Calculated properties

| Formula | Space group | System | Method | Remark | Smallest-magnitude principal value of the ⁶⁹Ga hyperfine tensor [MHz] | ⁶⁹Ga principal hyperfine coupling constant (second largest in magnitude) [MHz] | Gallium-69 hyperfine parameter along the principal axis of strongest coupling [MHz] |
|---|---|---|---|---|---|---|---|
| beta-Ga2O3 | C2/m | Fe on Ga's site next to Zr on Ga's site, charge +1, spin 5/2, on the Ga site with 6 O at a mean 2.00 Å and the Ga site with 6 O at a mean 2.00 Å, about C1 symmetry, nucleus: Ga with 4 O at 1.83 to 1.86 Å, 3.29 Å from the atom with the most spin | HSE06 | the isotropic part lacks core polarization | 4.27 | 4.86 | 7.05 |